{"formula": "NaLaSn2O6", "sg": "Fm-3m", "case": "at 2.5 GPa", "xc": "LDA", "volume per atom [Å3/atom]": 12.6}
{"formula": "Mg2GeHfO6", "sg": "Cc", "xc": "LDA", "remark": "doubtful: it includes the strain energy of another functional's geometry", "ΔEf [eV/atom]": -2.78}
{"formula": "thorium titanate", "sg": "C2/c, #15", "case": "-1% uniaxial deformation along [010]", "xc": "r2SCAN", "strain energy [meV/atom]": 0.687, "uniaxial stress σ (positive in tension) [GPa]": -1.803}
{"formula": "Mo4 S1 Se3 Te4", "sg": "P3m1, #156", "case": "under biaxial strain of +1.6% in the (0001) plane, other dimensions fixed", "xc": "PET-OMat-S+D3(BJ) (machine-learned potential)", "strain energy [meV/atom]": 6.574, "direction-averaged in-plane stress σip (positive for tension) [GPa]": 2.906}
{"formula": "CdI2-type magnesium dibromide", "xc": "PBE+D3(BJ)", "static dielectric constant": 6.2}
{"formula": "Au2 Sn1 Te4 Zn1", "sg": "I-42m, #121", "xc": "PBEsol", "electronic density of states near the Fermi level (within about 0.2 eV) [states/eV per atom]": 0.198}
{"formula": "ordered Mg0.8Cd0.2S", "sg": "R3m, #160", "xc": "MACE-MPA-0 (machine-learned potential)", "wavenumber of the lowest-lying optical phonon at the Brillouin zone centre (negative if imaginary) [cm⁻¹]": 36.95}
{"formula": "α-quartz GeO2", "sg": "P3221", "xc": "PBE", "remark": "doubtful", "average nearest-neighbor distance [Å]": 1.766}
{"formula": "PdPtNi2Si4", "sg": "Pm", "case": "+1.5% uniaxial strain along [010]", "xc": "PET-OMat-S (machine-learned potential)", "volume per atom [Å3/atom]": 13.8}
{"formula": "SnC3O8", "sg": "C2", "xc": "PBEsol", "theoretical density [g/cm^3]": 4.146, "average nearest-neighbor distance [Å]": 1.426, "a-axis lattice constant [Å]": 5.861, "b-axis length [Å]": 5.920, "lattice constant c [Å]": 6.527, "β (conventional cell) [deg]": 90.24}
{"formula": "ordered ZnS0.6Se0.4", "sg": "Cm, #8", "case": "+3% uniaxial deformation along [001]", "xc": "LDA", "directionally averaged hole effective mass (harmonic mean) [m0]": 0.273}
{"formula": "Na1 Re1 S4", "sg": "I4_1/amd, #141", "xc": "SevenNet-0 (machine-learned potential)", "remark": "doubtful: it relaxed to a cell whose proportions differ from the given one's by over 8%", "ΔEf [eV/atom]": -0.31}